Simulation summary

crystal & case & functional & remark & conduction band minimum below the vacuum level [eV] \\
\hline
Sb$_{6}$SSe$_{4}$Te$_{4}$ & sheet & hybrid DFT (HSE06) & doubtful & 4.4 \\